DFT results

formula	space group	theory	ΔHf [eV/atom]
Cu3 In1 Pd2 Zn4	R-3m	r²SCAN	-0.25